Computed values

compound; symmetry; theory; remark; energy of mixing from SbTeBr and BiTeBr in the P21/m structure [meV/atom]
BiSbTe2Br2; Pm; r2SCAN+D4; doubtful: it includes the strain energy of another functional's geometry; -0.644